Simulation summary

With r2SCAN+rVV10, we obtain for Ca1 Cl2 Cs1 I1 (P4/mmm, No. 123) an electron mass (in the ab plane) of 0.93 m_e and an electron mass (along c) of 0.50 m_e. Calculations on Al4 Ni3 Pt1 (R3, No. 146) with DFT-r2SCAN yield an interband ε2 (3 eV) of 16 and an interband ε2 (5 eV) of 9.3. Calculations on ZrNi2P2 (P-3m1) with DFT-r2SCAN yield a nearest neighbours (Ni–P) of 2.21 Å and a nearest neighbours (Zr–P) of 2.67 Å. With r2SCAN+rVV10, we obtain for La4 Se5 Sr1 (C2/m, No. 12) (remark: metallic, and in good metals electrons carry most of the heat) a bulk over shear modulus of 1.91, a longitudinal sound speed of 4.38 km/s, a transverse sound speed of 2.43 km/s, a mean sound speed of 2.71 km/s, a Debye temperature of 264 K and a minimum lattice thermal conductivity of 0.55 W/(m K).